Calculated properties

- non-crystalline InGaZnO4 formed by cooling at 3 kelvin per picosecond, O atom (bonded to 1 In, 1 Ga and 1 Zn; 2.87 Å from the defect) at an O vacancy (charge 0; the missing O was bonded to 2 In and 1 Zn; nearest metals Zn at 1.6 Å, In at 1.9 Å, In at 1.9 Å, Ga at 3.3 Å and Zn at 3.6 Å): r²SCAN (remark: not checked against measurements; a learned potential made the glass; with the core hole its sign may differ) initial-state ΔBE(O 1s) vs. the O mean in the defect-free film -0.41 eV, initial-state O 1s core-level shift (CLS) from the same atom's binding energy in the pristine structure 0.12 eV
- amorphous In-Ga-Zn oxide (In:Ga:Zn = 1:1:2), O atom (bonded to 3 In and 1 Zn; 3.89 Å from the defect) at interstitial H (charge +1; as a hydroxyl; nearest metals Zn at 2.5 Å, Zn at 2.6 Å, In at 2.7 Å, In at 2.8 Å and Ga at 2.9 Å): r²SCAN (remark: not checked against measurements; a learned potential made the glass; includes a lasting rearrangement of the glass; without the cell's charged background, about 0.2 eV higher per unit of positive charge; with the core hole its sign may differ) initial-state ΔBE(O 1s) vs. the O mean in the defect-free film 0.36 eV, initial-state O 1s core-level shift (CLS) from the same atom's binding energy in the pristine structure 0.23 eV